DFT results

formula  symmetry  theory  result
SSnTe2Y4  Imma, #74  r²SCAN+rVV10  electrons per atom (filled shells, Y 4d) 2.1; band centre from the Fermi level (filled shells, Y 4d) -3.17 eV; electrons per atom (filled shells, Sn 5s) 1.3; band centre from the Fermi level (filled shells, Sn 5s) -7.72 eV; electrons per atom (filled shells, Sn 5p) 3.2; band centre from the Fermi level (filled shells, Sn 5p) -2.00 eV
Na3VSiO4(BO3)  P21/m  r²SCAN+U  electrons per atom (filled shells, V 3d) 2.9; band centre from the valence band top (filled shells, V 3d) -3.51 eV; electrons per atom (filled shells, Si 3p) 0.9; band centre from the valence band top (filled shells, Si 3p) -5.15 eV; electrons per atom (filled shells, B 2p) 1.1; band centre from the valence band top (filled shells, B 2p) -4.72 eV